* NaZn2GaO4 in #121: GGA-PBEsol direction-averaged optical dielectric constant 4.014, zero-frequency electronic refractive index (directional average) 2.004